Computed values

HSE06@PBE run on zinc-blende aluminum arsenide (space group F-43m, cubic), (110) face, 4.1 Å film finished: IP = 6.07 eV [measured: AlAs (F-43m): ionisation energy = 6 eV]
PBE run on HfNbN2 (space group P-6m2, hexagonal), Ta substitutional on Nb, 11.1% Ta finished: mean density of states in a window of roughly ±0.4 eV centred on EF = 0.359 states/eV per atom
LDA run on boron nitride (space group P-6m2, hexagonal) (remark: doubtful) finished: harmonic average of the effective mass of holes over crystal directions = 0.892 mₑ
PBE+D3(BJ) run on In2GaAlO6 (space group R3, rhombohedral), Cd substitutional on Ga, 1 in 4 (remark: doubtful: it includes the strain energy of another functional's geometry) finished: substitutional energy = 3.87 eV
PBEsol run on LaYAl6 (space group P-6m2) finished: mean density of states in a window of roughly ±0.4 eV centred on EF = 0.338 states/eV per atom, GH = 44.08 GPa, Hill-averaged Young's modulus = 109.6 GPa, ω_max(Γ) of the simulation cell = 325.5 cm-1, enthalpy of mixing ΔH_mix from the P63/mmc end members YAl3 and LaAl3 = 11.57 meV per atom, Voigt-Reuss-Hill Poisson ratio ν_VRH = 0.243
PBEsol run on PdNiSi2 (space group Pmn2_1, orthorhombic), (100) face, 10.2 Å film finished: WF = 4.77 eV
PBE run on cinnabar-type mercury telluride, (10-10) face, 6.9 Å film finished: surface energy γ = 0.17 J/m²
PBE run on zinc-blende GaSb (space group F-43m), Se substituting for Sb, 25% Se finished: lattice parameter along the a axis = 6.199 Å, average nearest-neighbor distance at the 4-coordinate dopant site = 2.656 Å, ΔV_atom/V_atom = -0.748 %
PBE run on cobalt chloride, sheet finished: IP = 6.27 eV
PBEsol run on GaSc2AlO6 (space group R3, rhombohedral) finished: effective mass of electrons = 0.70 mₑ
PBE run on Co2AlSi2 (space group P-3m1), (0001) surface, 13.9 Å film finished: mean density of states in a window of roughly ±0.2 eV centred on EF = 0.280 states/eV per atom
PBE run on B2 rubidium chloride, (110) face, 16.5 Å film (remark: doubtful: it includes the strain energy of another functional's geometry) finished: surface energy γ = 0.15 J/m²
rSCAN run on α-lithium aluminate (space group R-3m, rhombohedral), (11-20) face, 5.6 Å film finished: conduction band minimum below the vacuum level = 2.19 eV
PBEsol run on MnP-type PdSi (space group Pnma), (100) surface, 13.9 Å film finished: average nearest-neighbor distance = 2.414 Å, slab thickness between the outermost nuclei = 12.85 Å, minimum atomic pair distance r_min = 2.365 Å
PBEsol run on wurtzite gallium nitride, O substitutional on N, under +2% of biaxial strain in the (0001) plane, 12.5% O finished: computed largest gap near EF = 1.242 eV, computed HOMO-LUMO gap = 0.000 eV [measured: undoped GaN (2H, P63mc): band gap = 3.4 eV]
r2SCAN run on CoIrNi2Si8 (space group R-3m, rhombohedral) finished: ΘD (elastic) = 482.2 K
PBEsol run on Ta2WNbMo2C3N3 (space group Cm, monoclinic) finished: atomic volume = 10.3 Å^3/atom
PBE run on tin antimonide (space group I-4m2, tetragonal), (100) face, 8.9 Å film (remark: doubtful) finished: mean density of states in a window of roughly ±0.2 eV centred on EF = 0.438 states/eV per atom
PBE run on MnFeNi2 (space group Pmmm, orthorhombic) finished: magnetic moment per atom = 1.86 μB/atom
SevenNet-0 (machine-learned potential) run on 2H-SiC (space group P63mc), B substituting for C, 1 in 18 finished: substitutional energy = 1.64 eV
r2SCAN run on HfSnS4, (110) film, about 8 Å thick ({100} on the underlying cubic axes), with Te for the outermost S finished: IP = 5.79 eV
PBEsol run on rock-salt CrN (space group Fm-3m), (110) surface, 8.6 Å film (remark: not the ground state; doubtful: the cells may be in different spin or electronic states, so their differences needn't come from the stated change) finished: surface energy γ = 1.49 J/m²
PBEsol run on gold(III) oxide (space group Fdd2, orthorhombic), (010) face, 6.4 Å film finished: conduction band minimum below the vacuum level = 6.42 eV
LDA run on Al3InN4 (space group Pm-3m, cubic) finished: lattice parameter along the a axis = 4.224 Å
LDA run on AlInGa2O6 (space group Cm, monoclinic) finished: computed band-gap energy = 1.79 eV
LDA run on SnSiGe2 (space group P3m1, trigonal), (11-20) face, 6.2 Å film, hydrogen-capped finished: IP = 4.88 eV
HSE06 run on SnSi4C5 (space group I-4, tetragonal), neutral C-on-Si antisite defect, 30-atom cell finished: computed largest gap near EF = 2.443 eV, computed HOMO-LUMO gap = 2.443 eV
RPBE run on Al3PAs2 (space group I-4m2, tetragonal), (100) face, 5.9 Å film finished: IP = 5.18 eV
PBE run on PbCSi6 (space group R3m) finished: lattice parameter along the a axis = 7.555 Å, c = 9.455 Å, density = 4.133 g/cm^3, average nearest-neighbor distance = 2.185 Å, avg. distance from Pb to its 4 NNs = 2.533 Å
r2SCAN run on BiIr2NbS8, sheet finished: computed largest gap near EF = 0.393 eV, computed HOMO-LUMO gap = 0.393 eV
revPBE run on titanium dioxide (space group P3_221, trigonal) finished: computed band-gap energy = 3.48 eV [measured: TiO2 (phase not stated): band gap = 3.2 eV (pure)]
PBE run on Li2NbSbO6 (space group R3, rhombohedral) finished: lattice parameter along the a axis = 5.185 Å, c = 13.81 Å